First-principles data

We ran DFT (r2SCAN) on monoclinic Sc8CuGa2 in C2/m, no. 12 and found that its Ga quadrupolar coupling magnitude is 14.6 MHz and its highest ν_NQR(Ga) is 8.13 MHz.

When cubic Ba2NiRhO6 in Fm-3m, no. 225 is calculated with r2SCAN+U, the magnetic moment is 0.00 Bohr magnetons per atom.